{"formula": "AuBa₂Cu₅La₂", "sg": "P3̄m1", "xc": "r2SCAN meta-GGA", "net moment [μB per atom]": 0.00}
{"formula": "MgSb₂Sn₂", "sg": "Cmc2₁", "xc": "r2SCAN+rVV10", "net moment [μB per atom]": 0.00}